- AuCa2Pd (space group P2_1/m): r2SCAN meta-GGA states at the Fermi level per eV per atom of its element (Ca 3d) 0.26, states at the Fermi level per eV per atom of its element (Pd 4d) 0.078, states at the Fermi level per eV per atom of its element (Au 5d) 0.030